Computed values

Crystal, Functional, Remark, Thermochemical threshold energy at 0 K [eV]
electron-induced dipolar dissociation of gaseous TeOBr₂ into Br⁻ and TeOBr⁺, PBE0-D3(BJ)//ωB97X-D3(BJ), not checked against measurements, 7.91
the gas-phase dissociative ionization e⁻ + GaMe(OH2) → Ga(OH2) + CH3⁺ + 2 e⁻, CCSD(T)//ωB97X-D3(BJ), not checked against measurements, 12.49
dissociative electron capture by gaseous CuF₂ to give CuF + F⁻, PBE0-D3(BJ)//ωB97X-D3(BJ), not checked against measurements, 0.59
the gas-phase ion-pair formation e⁻ + BCl(NMe2) → BCl⁻ + NMe2⁺ + e⁻, r²SCAN-D4//ωB97X-D3(BJ), "not checked against measurements; a ground state's spin is unsure; the ion is taken intact, though it has a lower isomer", 12.27
gas-phase dissociative ionization e⁻ + Zr(MeCp)Me(OMe) → Zr(MeCp)Me + OCH3⁺ (rearranged) + 2 e⁻, PBE0-D3(BJ)//ωB97X-D3(BJ), not checked against measurements, 12.27
gas-phase ion-pair formation e⁻ + GeH2MeCl → GeHMeCl⁺ + H⁻ + e⁻, r²SCAN-D4//ωB97X-D3(BJ), not checked against measurements, 10.21
the gas-phase ion-pair formation e⁻ + GaH3(SMe2) → GaH2(SMe2)⁺ + H⁻ + e⁻, CCSD(T)//ωB97X-D3(BJ), not checked against measurements, 8.34
gas-phase dissociative ionization e⁻ + Ni(CO)2(SMe2) → Ni(CO)(SMe2) + CO⁺ + 2 e⁻, ωB97M-V//ωB97X-D3(BJ), not checked against measurements, 15.51